First-principles data

With PBE, we obtain for the neutral Ti_i defect in NASICON-type Ti4CaP6O24 (relative to the pure elements, supercell of 35 atoms) (remark: doubtful: it includes the strain energy of another functional's geometry) a ΔEf of -0.21 eV.
With r2SCAN, we obtain for the (11-20) surface of InAlPSb (R3m) (6.3 Å film) (remark: doubtful: it includes the strain energy of another functional's geometry) a surface energy of 0.50 J/m².
With r2SCAN, we obtain for Co substituting for Cr in WCrSi4 (C2/m) (1 in 6) (remark: doubtful: it includes the strain energy of another functional's geometry) a substitution energy E_sub of 1.31 eV.
Calculations on a sheet of BiScSb2Te6 with r2SCAN (remark: doubtful) yield an E_vac − E_CBM of 4.51 eV.
Calculations on As substituting for Se (site 1 of 2) in MoSSe (P-6m2) (1 in 12) with PBE+D3(BJ) yield a substitution energy E_sub of 1.42 eV.
With RPBE, we obtain for Nb2Ta4N3 (Cm, No. 8) (remark: doubtful: it includes the strain energy of another functional's geometry) a ΔEf of -0.79 eV per atom.
With revTPSS, we obtain for the neutral P_i defect in AlGaPAs (R3m, No. 160) (28-atom simulation cell) a total spin magnetic moment of the cell of 0.994 Bohr magnetons and a largest on-site spin moment of 0.185 Bohr magnetons.
With PBEsol, we obtain for a (001) film of RbBr (about 10 Å thick, with Cs for the outermost Rb) an ionisation energy of 5.45 eV.
With LDA, we obtain for GeO2 (P63/mmc, No. 194) a theoretical Eg of 3.07 eV. When GeO2 (rutile, P42/mnm) is measured, the optical gap is 5.35 eV (direct-allowed transition).
Calculations on the neutral Bi_Se defect (6-fold site) in BiSb3Se2Te4 (Cm, No. 8) (relative to the pure elements, supercell of 30 atoms) with SevenNet-0+D3(BJ) (machine-learned potential) yield a ΔEf of 0.94 eV.
Calculations on a sheet of PtSnS4 (P2/m, No. 10) (3 ML) with PET-OMat-S+D3(BJ) (machine-learned potential) yield a cleavage energy of 0.45 J/m².
Calculations on ordered Sn0.125Ge0.25Si0.625 (Amm2, No. 38) with WC (remark: doubtful: it includes the strain energy of another functional's geometry) yield an excess enthalpy over a mechanical mixture of Amm2 Ge3Si5 and Amm2 Sn3Si5 of 12.27 meV/atom.